Calculated properties

Compound	System	Theory	Remark	Result
hydroxylated α-Al2O3(0001), with 15.3 bridging OH per nm²	band of the Si-H stretch of SiH2 bonded to Cl and O (2 modes per cell) at the reacting site after the step O-H* + SiH2Cl2 → O-SiH2Cl* + HCl, 1.4 nm² cell	r2SCAN+rVV10	the product may have lower forms	mean length of the stretching bonds 1.477 Å; Cartesian force constant between the bond's two atoms (along the bond) 16.8 eV/Å²
hydroxylated (101) face of α-cristobalite SiO₂ with 4.9 OH nm⁻² present as single silanols	band of the O-H stretch of OH bonded to Si (the higher in wavenumber of 2 such; one mode per cell) at the reacting site before the step O-SiH2I* + H2O → O-SiH2(OH)* + HI (earlier: SiH2I2 binds at O-H and loses I as HI), computational cell 1.6 nm² in area	DFT-PBEsol	-	mean length of the stretching bonds 0.970 Å
OH-covered monoclinic HfO₂(-111) (2.3 terminal OH nm⁻², 2.3 bridging OH nm⁻²)	band of the O-H stretch of hydrogen-bonded OH bonded to two Hf (one mode per cell) at the reacting site before the step Mo(CO)6 → Mo(CO)5* + CO, computational cell 1.3 nm² in area	rev-vdW-DF2	-	mean length of the stretching bonds 1.012 Å
AlN(10-10) with NH₂ and H coadsorbed one per site on all first-layer Al and N atoms respectively	band of the antisymmetric Al-N stretch of NH bonded to three Al (mixed with the skeletal bend at NH bonded to three Al; one mode per cell) at the reacting site after the step N-H* + HfCl4 → N-HfCl3* + HCl, computational cell 0.9 nm² in area	r2SCAN+rVV10	the product may have lower forms	mean length of the stretching bonds 1.876 Å
β-Si3N4(0001) with 6.0 NH2 and 6.0 NH per nm²	band of the symmetric C-H stretch of CH3 bonded to C (mixed with the antisymmetric C-H stretch of CH3 bonded to O; 2 modes per cell) at the reacting site after the step N-H* + Hf(MeCp)2Me(OMe) → N-Hf(MeCp)2(OMe)* + CH4, 1.5 nm² cell	r2SCAN+rVV10	the product may have lower forms	mean length of the stretching bonds 1.094 Å; Cartesian force constant between the bond's two atoms (along the bond) 29.5 eV/Å²
Si(100)-(2×1):H,NH₂ (one of each per dimer, NH₂ at the same end of every dimer in a row)	band of the symmetric N-H stretch of NH2 bonded to Si (4 modes per cell) at the reacting site before the step N-H* + HfCl4 → N-HfCl3* + HCl, computational cell 1.2 nm² in area	rev-vdW-DF2	-	mean length of the stretching bonds 1.024 Å
Ge(100)-(2×1):H,OH (one of each per dimer, OH at the same end of every dimer in a row)	band of the Hf-O stretch of O bonded to Ge and Hf (mixed with the Ge-O stretch of O bonded to Ge and Hf; one mode per cell) at the reacting site after the step O-H* + HfCl4 → O-HfCl3* + HCl, computational cell 1.3 nm² in area	rev-vdW-DF2	the product may have lower forms	mean length of the stretching bonds 1.912 Å
Ru(0001) (clean)	band of the antisymmetric Ru-O stretch of O bonded to three Ru (2 modes per cell) at the reacting site after the step MoO2Cl2 → MoOCl2* + O*, computational cell 1.0 nm² in area	r2SCAN+rVV10	the product may have lower forms	mean length of the stretching bonds 1.987 Å; Cartesian force constant between the bond's two atoms (along the bond) 9.9 eV/Å²